Computed values

At the r2SCAN with HSE06 band edges level, magnesium substituting for yttrium in cubic yttrium(III) oxide (Wyckoff position 24d, coordinated by 6 O at an average distance of 2.28 Å) (remark: a further charge may be stable; this method missed its lab check) shows a most positive thermodynamically stable charge state of 1 e and a minimum stable charge q_min of -1 e.
According to HSE06 hybrid DFT, cobalt substituting for gallium in IGZO [R3m, No. 160] (remark: this method missed its lab check) has a most positive thermodynamically stable charge state of 1 e and a minimum stable charge q_min of -1 e.
At the HSE06 hybrid DFT level, strontium substituting for silicon in zinc-blende Ge₀.₅Si₀.₅ shows a most positive thermodynamically stable charge state of 1 e.
According to HSE06 hybrid DFT, tin substituting for tellurium in zinc telluride [F-43m, No. 216] has a most positive thermodynamically stable charge state of 1 e and a minimum stable charge q_min of -2 e.